{"compound": "trigonal Mg₂GeS₄", "space_group": "P-3m1", "method": "GGA-PBEsol", "bulk modulus [GPa]": 55}